PdNi2S4 (I41/amd), neutral S vacancy, 28-atom cell, from the pure elements by HSE06 (remark: doubtful: it includes the strain energy of another functional's geometry) => defect formation energy 0.7 eV
monoclinic LaVO4 (lanthanum vanadium oxide) (P21/c), titanium at the vanadium position, 1 in 4 by PBEsol => total spin moment per cell 1 Bohr magnetons, maximum spin magnetic moment on a single atom 0.302 Bohr magnetons
monoclinic W3NbS7Se (Cm) by rev-vdW-DF2 => ΔHf -1.0 eV atom⁻¹
monoclinic BiGaO3 (bismuth gallium oxide) (P21/c), (0 0 1) slab, 7.5 Å film by HISS+SOC => ionization potential 7.0 eV
BaSrSi (F-43m) by r2SCAN => lattice parameter a 7.839 Å
orthorhombic Nb2Cs5S4Br9 (Immm), neutral interstitial niobium, 40-atom cell, from the pure elements by HSE06 => defect formation energy -0.1 eV
BAs, slab cut parallel to the (110) plane, about 12 Å thick, with Sb for the outermost As by PBEsol => work function Φ 4.5 eV
monoclinic Cs2SnHg2Te4 (cesium tin mercury telluride) (C2/m), (0 1 0) slab, 7.0 Å film by r2SCAN => calculated direct gap Eg,dir 1.361 eV
rhombohedral BiInO3 (bismuth indium oxide) (R3c), (11-20) slab, 8.8 Å film by HSE06 => calculated energy band gap 3.7 eV
rhombohedral intermetallic Fe3PtNi4 (R-3m), neutral iron-on-platinum antisite defect, 32-atom cell, from the pure elements by r2SCAN => defect formation energy 0.7 eV
cubic intermetallic LiScAuAl (F-43m), (1 1 0) slab, 4.5 Å film by WC => E_vac − E_CBM 3.4 eV
ordered Mg0.8Zn0.2Ag, slab cut parallel to the (110) plane, about 9 Å thick, with Al for the outermost Mg by PBEsol => work function Φ 4.6 eV
MgGa2SiAs4 (I-42m), (100) surface, 11.5 Å film by r2SCAN => average nearest-neighbor distance 2.422 Å, film thickness t from the outermost nuclear positions 11.37 Å, shortest interatomic distance 2.344 Å
Rb2Pd3S4 (Fddd), (010) surface, 10.7 Å film by MACE-MPA-0 (machine-learned potential) => surface energy 0.7 J m-2
monoclinic TiNi3Si4 (titanium nickel silicide) (Pm), neutral silicon vacancy (site 2 of 4), 32-atom cell by r2SCAN+rVV10 => density of states N(E) averaged over approximately EF ± 0.4 eV 0.513 states/eV per atom
monoclinic ScBiO3 (scandium bismuth oxide) (P21/c), (0 0 1) slab, 11.3 Å film by PBEsol => E_vac − E_CBM 2.6 eV
MgPSe3, Bi substituting for Se in a sheet, 1 in 24 by PBEsol (remark: doubtful) => E_vac − E_CBM 4.9 eV
tetragonal CdIn2O4 (cadmium indium oxide) (I41/amd), silver at the cadmium position, 1 in 4 by PBEsol => total spin moment per cell 1 Bohr magnetons, maximum spin magnetic moment on a single atom 0.353 Bohr magnetons
orthorhombic ordered Sn0.5Ge0.5O2 (Pmmm), (0 0 1) slab, 9.8 Å film by BEEF-vdW => E_vac − E_CBM 5.9 eV
Zr8NO2 (P-3m1) by PBEsol => bulk modulus 132 GPa
Cu4Zn3 (I4/mmm), Mg substituting for Zn (next to 6 Cu and 8 Zn), 1 in 15 by PBEsol => density of states N(E) averaged over approximately EF ± 0.4 eV 0.264 states/eV per atom
Nb7Mn6 (R-3m), (10-11) surface, 12.6 Å film by r2SCAN+rVV10 => density of states N(E) averaged over approximately EF ± 0.2 eV 0.867 states/eV per atom, spin polarisation of the electronic states near the Fermi level 2.13 %, maximum spin magnetic moment on a single atom 4.011 Bohr magnetons
Mn13Si3 (Pm-3m), neutral Mn vacancy (site 1 of 4), 32-atom cell by PBEsol (remark: doubtful) => average outward breathing displacement of the defect's nearest neighbours 0.005 Å, maximum host-atom displacement 0.021 Å
pyrite-type PbO2, cobalt at the lead position, 1 in 8 by r2SCAN+rVV10 (remark: doubtful: the run may have ended in a false, metastable or unconverged electronic or spin state) => substitution energy E_sub 1.5 eV